compound	space group	functional	calculated smallest valence-to-conduction band gap at the same k-point [eV]
GaAl$_5$Sb$_6$	No. 8	HSE06@PBE	1.411
tetragonal lead titanium oxide	No. 99	HSEsol	3.515